At the GGA-PBEsol level, In diffusion along the Σ11 (113)[1-10] symmetric tilt grain boundary in fcc Cu (remark: the same calculation in r2SCAN missed its lab check) shows an E_m of the substitutional In–Cu vacancy pair along [1-10] of 0.89 eV and an E_m of the substitutional In–Cu vacancy pair along [33-2] of 1.26 eV.